DFT results

At the HISS level, a gallium dangling bond back-bonded to three arsenic atoms near the interface of HfO2 with the (110) surface of GaAs (1.0 Å into the GaAs from interface 2, the lower (110) face of GaAs against HfO2, total charge 0, reaction: Ga• + HCl → Ga-Cl + H) (remark: one path at one site in one model; an end point may not be fully relaxed; not checked against measurements) shows an energy of the separated products relative to the separated reactants of 0.75 eV.

According to LC-ωPBE, a Si dangling bond back-bonded to three C atoms near the SiO2/4H-SiC(1-100) interface (0.2 Å into the 4H-SiC from interface 1, total charge 0, reaction: Si• + HF → Si-F + H) (remark: one path at one site in one model; not checked against measurements) has an energy of the separated products relative to the separated reactants of -0.56 eV.

At the HISS level, an undercoordinated Si atom with a dangling bond and bonds to one O and two Si near the dielectric-semiconductor interface in model 2 of the HfO2/SiO2/Si(001) stack (0.5 Å into the Si from interface 1, the upper (001) face of Si against SiO2, total charge 0, reaction: Si• + HF → Si-F + H) (remark: one path at one site in one model; an end point may not be fully relaxed; not checked against measurements) shows an energy of the separated products relative to the separated reactants of -0.40 eV.

At the RPBE level, a Si dangling bond (backed by two Si and one Ge, a centre of the Pb family) near the interface of SiO2 on Si0.5Ge0.5(001) with the in-plane lattice parameter of the Si0.5Ge0.5 fixed to that of Si (0.9 Å into the Si0.5Ge0.5 from interface 1, total charge 0, reaction: Si• + H2 → Si-H + H) (remark: one path at one site in one model; the same calculation in HSE06 missed its lab check) shows an energy of the separated products relative to the separated reactants of 1.35 eV.

At the r2SCAN level, a threefold-coordinated Ga with a dangling bond, bonded to two As and one O, near the interface of Al2O3 on the cation-terminated In0.5Ga0.5As(001) surface (0.5 Å into the In0.5Ga0.5As from interface 2, the lower cation-terminated (001) face of In0.5Ga0.5As against Al2O3, total charge 0, reaction: Ga• + HF → Ga-F + H) (remark: one path at one site in one model; not checked against measurements) shows an energy of the separated products relative to the separated reactants of 0.42 eV.

According to RPBE, an N dangling bond (backed by two Si) near the interface of Si3N4 on the polar faces of Al0.25Ga0.75N (2.7 Å into the amorphous Si3N4 from interface 1, the metal face, (0001), of Al0.25Ga0.75N against Si3N4, total charge 0, reaction: N• + H2 → N-H + H) (remark: one path at one site in one model; not checked against measurements) has an energy of the separated products relative to the separated reactants of 0.16 eV.